r2SCAN meta-GGA gives ZrNb3Sn2C2 in P3m1 a main component V$_{zz}$ of the EFG tensor at Zr of 3.85 ×10²¹ V/m², a zirconium electric field gradient (EFG) asymmetry parameter of 0.00, a Zr quadrupolar coupling magnitude of 16.4 MHz and a highest nuclear quadrupole resonance frequency of zirconium of 4.92 MHz. r2SCAN+rVV10 gives Cl$_{6}$NaRhTl$_{2}$ in No. 225 a main component V$_{zz}$ of the EFG tensor at Na of 0.00 ×10²¹ V/m², a main component V$_{zz}$ of the EFG tensor at Tl of 0.00 ×10²¹ V/m², a main component V$_{zz}$ of the EFG tensor at Rh of 0.00 ×10²¹ V/m², a main component V$_{zz}$ of the EFG tensor at Cl of 17.9 ×10²¹ V/m², a chlorine electric field gradient (EFG) asymmetry parameter of 0.00 and a Cl quadrupolar coupling magnitude of 35.4 MHz. r2SCAN+U gives Cr$_2$PaTiO$_8$ in I-4m2, tetragonal a main component V$_{zz}$ of the EFG tensor at Ti of 0.38 ×10²¹ V/m², a titanium electric field gradient (EFG) asymmetry parameter of 0.00, a Ti quadrupolar coupling magnitude of 2.24 MHz and a highest nuclear quadrupole resonance frequency of titanium of 0.480 MHz. r2SCAN meta-GGA gives BaAgZnF$_7$ in P2$_1$/c, monoclinic a main component V$_{zz}$ of the EFG tensor at Zn of -4.17 ×10²¹ V/m², a zinc electric field gradient (EFG) asymmetry parameter of 0.19, a Zn quadrupolar coupling magnitude of 12.3 MHz and a highest nuclear quadrupole resonance frequency of zinc of 3.66 MHz. r2SCAN meta-GGA gives ZnIn$_5$Ga$_4$ in C2/m, monoclinic a main component V$_{zz}$ of the EFG tensor at Zn of -3.73 ×10²¹ V/m², a zinc electric field gradient (EFG) asymmetry parameter of 1, a Zn quadrupolar coupling magnitude of 11.0 MHz and a highest nuclear quadrupole resonance frequency of zinc of 2.91 MHz. r2SCAN meta-GGA predicts that Cu$_2$TiS$_4$ in Imma, orthorhombic has a main component V$_{zz}$ of the EFG tensor at Ti of 5.12 ×10²¹ V/m², a titanium electric field gradient (EFG) asymmetry parameter of 0.48, a Ti quadrupolar coupling magnitude of 30.6 MHz and a highest nuclear quadrupole resonance frequency of titanium of 6.40 MHz. r2SCAN meta-GGA gives La2ZnTiO6 in P21/c a main component V$_{zz}$ of the EFG tensor at La of -11.2 ×10²¹ V/m², a lanthanum electric field gradient (EFG) asymmetry parameter of 0.38, a La quadrupolar coupling magnitude of 55.8 MHz, a highest nuclear quadrupole resonance frequency of lanthanum of 11.8 MHz, a main component V$_{zz}$ of the EFG tensor at Zn of 0.41 ×10²¹ V/m² and a zinc electric field gradient (EFG) asymmetry parameter of 0.37. r2SCAN meta-GGA predicts that MnAl$_3$ in I4/mmm, tetragonal has a main component V$_{zz}$ of the EFG tensor at Mn of -1.33 ×10²¹ V/m², a manganese electric field gradient (EFG) asymmetry parameter of 0.00, a Mn quadrupolar coupling magnitude of 10.6 MHz and a highest nuclear quadrupole resonance frequency of manganese of 3.18 MHz. r2SCAN+rVV10 predicts that NH$_4$GaF$_4$ (ammonium tetrafluorogallate) in I4/mcm, tetragonal has a main component V$_{zz}$ of the EFG tensor at N of 0.29 ×10²¹ V/m², a nitrogen electric field gradient (EFG) asymmetry parameter of 0.00, a N quadrupolar coupling magnitude of 0.144 MHz, a highest nuclear quadrupole resonance frequency of nitrogen of 0.108 MHz, a main component V$_{zz}$ of the EFG tensor at H of 3.18 ×10²¹ V/m² and a hydrogen electric field gradient (EFG) asymmetry parameter of 0.05. r2SCAN+rVV10 predicts that Ba$_2$Au$_2$Bi$_3$ in C2/m, monoclinic has a main component V$_{zz}$ of the EFG tensor at Ba of 5.45 ×10²¹ V/m², a barium electric field gradient (EFG) asymmetry parameter of 0.71, a Ba quadrupolar coupling magnitude of 31.1 MHz and a highest nuclear quadrupole resonance frequency of barium of 16.8 MHz. r2SCAN+rVV10 predicts that YMgSb in I4/mmm, tetragonal has a main component V$_{zz}$ of the EFG tensor at Y of 0.16 ×10²¹ V/m², an yttrium electric field gradient (EFG) asymmetry parameter of 0.00, a main component V$_{zz}$ of the EFG tensor at Mg of -0.88 ×10²¹ V/m², a magnesium electric field gradient (EFG) asymmetry parameter of 0.47, a Mg quadrupolar coupling magnitude of 4.23 MHz and a highest nuclear quadrupole resonance frequency of magnesium of 1.22 MHz. r2SCAN meta-GGA predicts that PbTcO$_3$ in Fd-3m, cubic has a main component V$_{zz}$ of the EFG tensor at Pb of -25.6 ×10²¹ V/m², a lead electric field gradient (EFG) asymmetry parameter of 0.00, a main component V$_{zz}$ of the EFG tensor at Tc of -1.26 ×10²¹ V/m², a technetium electric field gradient (EFG) asymmetry parameter of 0.00, a Tc quadrupolar coupling magnitude of 3.94 MHz and a highest nuclear quadrupole resonance frequency of technetium of 0.656 MHz. r2SCAN meta-GGA gives CaHf2Pd9 in P4/mmm a main component V$_{zz}$ of the EFG tensor at Ca of 0.28 ×10²¹ V/m², a calcium electric field gradient (EFG) asymmetry parameter of 0.00, a Ca quadrupolar coupling magnitude of 0.281 MHz, a highest nuclear quadrupole resonance frequency of calcium of 0.060 MHz, a main component V$_{zz}$ of the EFG tensor at Hf of -0.70 ×10²¹ V/m² and a hafnium electric field gradient (EFG) asymmetry parameter of 0.00. r2SCAN meta-GGA predicts that Ag$_6$Zn$_3$Ga$_2$ in P-1, triclinic has a main component V$_{zz}$ of the EFG tensor at Ga of 5.75 ×10²¹ V/m², a gallium electric field gradient (EFG) asymmetry parameter of 0.68, a Ga quadrupolar coupling magnitude of 23.8 MHz and a highest nuclear quadrupole resonance frequency of gallium of 12.8 MHz. r2SCAN+rVV10 gives TiMoBi in Cmcm, orthorhombic a main component V$_{zz}$ of the EFG tensor at Ti of 1.23 ×10²¹ V/m², a titanium electric field gradient (EFG) asymmetry parameter of 0.13, a Ti quadrupolar coupling magnitude of 7.36 MHz, a highest nuclear quadrupole resonance frequency of titanium of 1.57 MHz, a main component V$_{zz}$ of the EFG tensor at Mo of 4.51 ×10²¹ V/m² and a molybdenum electric field gradient (EFG) asymmetry parameter of 0.03. r2SCAN+rVV10 gives C$_3$H$_9$B$_3$Cl$_9$N$_3$Si$_3$ in R3c, rhombohedral a main component V$_{zz}$ of the EFG tensor at Si of -6.01 ×10²¹ V/m², a silicon electric field gradient (EFG) asymmetry parameter of 0.05, a main component V$_{zz}$ of the EFG tensor at B of 3.10 ×10²¹ V/m², a boron electric field gradient (EFG) asymmetry parameter of 0.02, a B quadrupolar coupling magnitude of 3.04 MHz and a highest nuclear quadrupole resonance frequency of boron of 1.52 MHz. r2SCAN+rVV10 predicts that Sr$_2$InGaN in P2$_1$/m, monoclinic has a main component V$_{zz}$ of the EFG tensor at In of -15.6 ×10²¹ V/m², an indium electric field gradient (EFG) asymmetry parameter of 0.90, an In quadrupolar coupling magnitude of 291 MHz, a highest nuclear quadrupole resonance frequency of indium of 45.1 MHz, a main component V$_{zz}$ of the EFG tensor at Ga of -14.9 ×10²¹ V/m² and a gallium electric field gradient (EFG) asymmetry parameter of 0.54. r2SCAN meta-GGA predicts that Ca$_2$CuAg in P4/mmm, tetragonal has a main component V$_{zz}$ of the EFG tensor at Ca of 0.01 ×10²¹ V/m², a main component V$_{zz}$ of the EFG tensor at Cu of 0.37 ×10²¹ V/m², a copper electric field gradient (EFG) asymmetry parameter of 0.00, a Cu quadrupolar coupling magnitude of 1.95 MHz, a highest nuclear quadrupole resonance frequency of copper of 0.974 MHz and a main component V$_{zz}$ of the EFG tensor at Ag of -1.09 ×10²¹ V/m². r2SCAN meta-GGA predicts that CaMg$_3$Ta$_2$N$_6$ in C2/m, monoclinic has a main component V$_{zz}$ of the EFG tensor at Ca of -3.07 ×10²¹ V/m², a calcium electric field gradient (EFG) asymmetry parameter of 0.64, a Ca quadrupolar coupling magnitude of 3.03 MHz, a highest nuclear quadrupole resonance frequency of calcium of 0.620 MHz, a main component V$_{zz}$ of the EFG tensor at Ta of -2.97 ×10²¹ V/m² and a tantalum electric field gradient (EFG) asymmetry parameter of 0.99. r2SCAN meta-GGA gives Ca$_2$OsO$_6$ in P4$_2$/mnm, tetragonal a main component V$_{zz}$ of the EFG tensor at Ca of -1.77 ×10²¹ V/m², a calcium electric field gradient (EFG) asymmetry parameter of 0.61, a Ca quadrupolar coupling magnitude of 1.74 MHz and a highest nuclear quadrupole resonance frequency of calcium of 0.359 MHz. r2SCAN meta-GGA gives BaTeO$_3$ (barium tellurite) in P2$_1$/c, monoclinic a main component V$_{zz}$ of the EFG tensor at Ba of -9.07 ×10²¹ V/m², a barium electric field gradient (EFG) asymmetry parameter of 0.33, a Ba quadrupolar coupling magnitude of 51.8 MHz, a highest nuclear quadrupole resonance frequency of barium of 26.4 MHz, a main component V$_{zz}$ of the EFG tensor at Te of -42.9 ×10²¹ V/m² and a tellurium electric field gradient (EFG) asymmetry parameter of 0.13. r2SCAN+rVV10 predicts that Ag$_6$TaVSe$_8$ in P-4m2, tetragonal has a main component V$_{zz}$ of the EFG tensor at Ta of -0.45 ×10²¹ V/m², a tantalum electric field gradient (EFG) asymmetry parameter of 0.00, a Ta quadrupolar coupling magnitude of 34.3 MHz, a highest nuclear quadrupole resonance frequency of tantalum of 7.35 MHz, a main component V$_{zz}$ of the EFG tensor at V of 0.115 ×10²¹ V/m² and a vanadium electric field gradient (EFG) asymmetry parameter of 0.00. r2SCAN+rVV10 predicts that YBi$_2$ in Pnma, orthorhombic has a main component V$_{zz}$ of the EFG tensor at Y of 1.68 ×10²¹ V/m² and an yttrium electric field gradient (EFG) asymmetry parameter of 0.28. r2SCAN+rVV10 predicts that C13H18BrNO2S in P-1 has a main component V$_{zz}$ of the EFG tensor at N of -9.94 ×10²¹ V/m², a nitrogen electric field gradient (EFG) asymmetry parameter of 0.32, a N quadrupolar coupling magnitude of 4.91 MHz, a highest nuclear quadrupole resonance frequency of nitrogen of 4.08 MHz, a main component V$_{zz}$ of the EFG tensor at S of 3.19 ×10²¹ V/m² and a sulfur electric field gradient (EFG) asymmetry parameter of 0.23. r2SCAN+U predicts that K$_2$NaNpO$_4$ in P2/m, monoclinic has a main component V$_{zz}$ of the EFG tensor at Na of -1.27 ×10²¹ V/m², a sodium electric field gradient (EFG) asymmetry parameter of 0.60, a Na quadrupolar coupling magnitude of 3.19 MHz and a highest nuclear quadrupole resonance frequency of sodium of 1.69 MHz. r2SCAN meta-GGA gives Ni$_5$AlSi in P4/mmm, tetragonal a main component V$_{zz}$ of the EFG tensor at Al of -0.51 ×10²¹ V/m², an aluminum electric field gradient (EFG) asymmetry parameter of 0.00, an Al quadrupolar coupling magnitude of 1.81 MHz, a highest nuclear quadrupole resonance frequency of aluminum of 0.542 MHz, a main component V$_{zz}$ of the EFG tensor at Si of 0.57 ×10²¹ V/m² and a silicon electric field gradient (EFG) asymmetry parameter of 0.00. r2SCAN+rVV10 gives Sr$_3$In$_2$P$_4$ in Pnnm, orthorhombic a main component V$_{zz}$ of the EFG tensor at In of -3.47 ×10²¹ V/m², an indium electric field gradient (EFG) asymmetry parameter of 0.67, an In quadrupolar coupling magnitude of 64.9 MHz and a highest nuclear quadrupole resonance frequency of indium of 10.4 MHz. r2SCAN meta-GGA gives Ca$_3$AgIn in Cmcm, orthorhombic a main component V$_{zz}$ of the EFG tensor at Ag of 1.81 ×10²¹ V/m², a silver electric field gradient (EFG) asymmetry parameter of 0.11, a main component V$_{zz}$ of the EFG tensor at In of -0.49 ×10²¹ V/m², an indium electric field gradient (EFG) asymmetry parameter of 0.39, an In quadrupolar coupling magnitude of 9.09 MHz and a highest nuclear quadrupole resonance frequency of indium of 1.50 MHz. r2SCAN meta-GGA predicts that Lu$_2$FeC$_4$ in Ibam, orthorhombic has a main component V$_{zz}$ of the EFG tensor at Lu of 11.1 ×10²¹ V/m², a lutetium electric field gradient (EFG) asymmetry parameter of 0.17, a Lu quadrupolar coupling magnitude of 936 MHz, a highest nuclear quadrupole resonance frequency of lutetium of 200 MHz, a main component V$_{zz}$ of the EFG tensor at Fe of -7.84 ×10²¹ V/m² and an iron electric field gradient (EFG) asymmetry parameter of 0.44. r2SCAN+rVV10 predicts that Tl$_3$Np$_2$VSe$_6$ in C2/m, monoclinic has a main component V$_{zz}$ of the EFG tensor at V of 1.90 ×10²¹ V/m², a vanadium electric field gradient (EFG) asymmetry parameter of 0.72, a V quadrupolar coupling magnitude of 2.39 MHz and a highest nuclear quadrupole resonance frequency of vanadium of 0.484 MHz. r2SCAN meta-GGA predicts that Ta2RhSi2 in C2/m has a main component V$_{zz}$ of the EFG tensor at Rh of 4.05 ×10²¹ V/m² and a rhodium electric field gradient (EFG) asymmetry parameter of 0.69. r2SCAN+rVV10 gives VOCl$_3$ in Pnma, orthorhombic a main component V$_{zz}$ of the EFG tensor at V of -4.83 ×10²¹ V/m², a vanadium electric field gradient (EFG) asymmetry parameter of 0.08, a V quadrupolar coupling magnitude of 6.07 MHz, a highest nuclear quadrupole resonance frequency of vanadium of 1.30 MHz, a main component V$_{zz}$ of the EFG tensor at O of -1.46 ×10²¹ V/m² and an oxygen electric field gradient (EFG) asymmetry parameter of 0.07.